- In-Ga-Zn oxide (amorphous, 2:1:3 metal atomic ratio), O atom (bonded to 3 In and 1 Zn at 1.99 to 2.21 Å) (the lower in coupling of 2 such), undefected host, quenched structure no. 5: r²SCAN (remark: such values missed their lab check; a learned potential made the glass) ¹⁷O QCC (C_Q) -2.98 MHz, asymmetry parameter η of the electric field gradient tensor 0.53